First-principles data

formula  space group  case  lab value  method  remark  result
Ga7NP2As4  P1  -  -  hybrid DFT (HSE06)  -  theoretical largest energy gap near the Fermi level 0.921 eV; theoretical electronic gap between occupied and empty levels 0.921 eV
NaICl2  R-3m  neutral Cl vacancy, cell size N_atoms = 28  -  WC  doubtful: the moment doesn't fit the electron count, so bands are partly filled on this k-mesh  theoretical largest energy gap near the Fermi level 1.573 eV; theoretical electronic gap between occupied and empty levels 0.000 eV
monoclinic LaTaO4  -  Y substituting for La, doped with 25% yttrium  -  DFT (r2SCAN)  -  theoretical largest energy gap near the Fermi level 3.987 eV; theoretical electronic gap between occupied and empty levels 3.987 eV
Hf3Sn2S5Se5  P3m1  Cr substituting for Sn (site 2 of 2), 1 of 6 replaced  -  hybrid DFT (HSE06)  doubtful: the moment doesn't fit the electron count, so bands are partly filled on this k-mesh  theoretical largest energy gap near the Fermi level 0.752 eV; theoretical electronic gap between occupied and empty levels 0.000 eV; total spin moment ms of the cell 3 Bohr magnetons; maximum local spin moment 2.977 Bohr magnetons
In3Al3P2As4  P3m1  neutral In on the Al site (next to 4 P), cell size N_atoms = 48  -  hybrid DFT (HSE06)  -  theoretical largest energy gap near the Fermi level 1.339 eV; theoretical electronic gap between occupied and empty levels 1.339 eV
wurtzite BeO  -  Ru substituting for Be, doped with 5.56% ruthenium  undoped BeO (wurtzite, P63mc): band gap = 10.59 eV  DFT (PBEsol)  -  theoretical largest energy gap near the Fermi level 2.470 eV; theoretical electronic gap between occupied and empty levels 0.000 eV
Sc2Se3  R-3  Sn substituting for Sc (site 3 of 3), 1 of 16 replaced  undoped Sc2Se3 (Fddd): band gap = 2.13 eV  DFT (PBEsol)  doubtful  theoretical largest energy gap near the Fermi level 0.416 eV
Na2PtSe2  Cmc21  Cd substituting for Na (8-fold site), 1 of 12 replaced  -  hybrid DFT (HSE06)  -  theoretical largest energy gap near the Fermi level 1.340 eV; theoretical electronic gap between occupied and empty levels 0.000 eV
Pb3Ga3Ge2SbO14  P321  Cu substituting for Pb, 1 of 6 replaced  -  r2SCAN+rVV10  -  theoretical largest energy gap near the Fermi level 1.947 eV; theoretical electronic gap between occupied and empty levels 1.229 eV
K2NaFeO3  Cmme  -  -  hybrid DFT (HSE06)  -  theoretical largest energy gap near the Fermi level 3.884 eV; theoretical electronic gap between occupied and empty levels 3.884 eV; maximum local spin moment 3.846 Bohr magnetons
laurionite-type BaHOCl  -  neutral O vacancy, cell size N_atoms = 32  -  evGW0@r2SCAN  -  theoretical largest energy gap near the Fermi level 7.088 eV; theoretical electronic gap between occupied and empty levels 7.088 eV
Bi3SbS3Te3  Cm  neutral Te-on-S antisite (next to 3 Bi and 3 Sb), 30-atom cell  -  r2SCAN+D3(BJ)-ATM  -  theoretical largest energy gap near the Fermi level 0.831 eV; theoretical electronic gap between occupied and empty levels 0.831 eV
Cu2GaAlS4  I-42m  -  -  DFT (PBEsol)  -  theoretical largest energy gap near the Fermi level 0.887 eV; theoretical electronic gap between occupied and empty levels 0.887 eV
Cs2LiRhCl6  P-3m1  neutral O interstitial, 30-atom cell  -  DFT (PBEsol)  -  theoretical largest energy gap near the Fermi level 1.480 eV; theoretical electronic gap between occupied and empty levels 1.480 eV
ZrMo2O8  P-3m1  Pd substituting for Mo, doped with 25% palladium  -  r2SCAN+D3(BJ)  doubtful  theoretical largest energy gap near the Fermi level 1.469 eV
La2Y2Lu2O9  P-3m1  Sc substituting for Y, 1 of 6 replaced  -  DFT (r2SCAN)  -  theoretical largest energy gap near the Fermi level 4.158 eV; theoretical electronic gap between occupied and empty levels 4.158 eV